First-principles data

When LaTlSeTe (space group R3m) is calculated with DFT-PBEsol, the formation enthalpy is -1.24 eV per atom.